Computed values

Crystal & Space group & Theory & Calculated energy gap [eV] \\
\hline
Li$_{3}$Ni$_{3}$IO$_{8}$ & R-3m & HSE06 & 2.72 \\
Bi$_{4}$Ir$_{2}$O$_{11}$ & P-1 & HSE06 & 0.95 \\